When YMo3O6 (C2/m) is calculated with DFT-r2SCAN, the K_0 is 163 GPa.